DFT results

Q: What does r2SCAN+SOC give for the (001) facet of TaSc8 in I4/mmm, tetragonal (9.0 Å thick film)?
A: The surface energy is 1.2 J m⁻².

Q: What does mBEEF give for the (0001) facet of Mo4V in R-3m, rhombohedral (8.9 Å thick film) (remark: doubtful: it includes the strain energy of another functional's geometry)?
A: The surface energy is 3.2 J m⁻².

Task: estimate the HSE06 result for the (010) facet of Zn2CuRh3 in Cmmm, orthorhombic (6.3 Å thick film) (remark: doubtful: it includes the strain energy of another functional's geometry).
Answer: surface energy 1.7 J m⁻²

Q: What does PBEsol+D3 give for the (100) facet of In2CdGeAs4 in I-42m, tetragonal (15.1 Å thick film) (remark: doubtful: it includes the strain energy of another functional's geometry)?
A: The surface energy is 1.2 J m⁻².

Q: What does PBEsol give for the (110) surface of Mg2Cr2O7 in C2/m (4.9 Å film)?
A: The surface energy is 0.8 J m⁻².

Q: What does HSE12 give for the (11-20) facet of In2Pt4YCa in P-6m2, hexagonal (4.5 Å thick film) (remark: doubtful: it includes the strain energy of another functional's geometry)?
A: The surface energy is 1.2 J m⁻².

Task: estimate the MACE-MPA-0 (machine-learned potential) result for the (110) facet of Al5FeRu4 in P4/mmm, tetragonal (4.2 Å thick film).
Answer: surface energy 2.1 J m⁻²

Q: What does r2SCAN give for the (110) facet of arsenopyrite-type FeAsSe (11.8 Å thick film) (remark: doubtful)?
A: The surface energy is 1.1 J m⁻².